- NaLiInBi (space group P4/nmm, No. 129): HSE06 computed bandgap energy 0.00 eV